amorphous In-Ga oxide (In:Ga = 1:5), O atom (neighbours Ga at 1.90 Å (which has 5 O), Ga at 1.91 Å (4 O), Ga at 1.92 Å (3 O); 3.11 Å from the defect) at an O vacancy (charge +1; the missing O was bonded to 3 Ga; nearest metals Ga at 1.7 Å, Ga at 2.7 Å, Ga at 2.7 Å, Ga at 3.2 Å and Ga at 3.3 Å) / HSE06 on r²SCAN geometries (remark: not checked against measurements; a learned potential made the glass; this form is never the stable one in HSE06) / isotropic ¹⁷O hyperfine coupling: -58.8 MHz / principal ¹⁷O hyperfine value (smallest in size): -49.7 MHz / principal ¹⁷O hyperfine value (middle in size): -50.0 MHz / principal ¹⁷O hyperfine value (largest in size): -76.7 MHz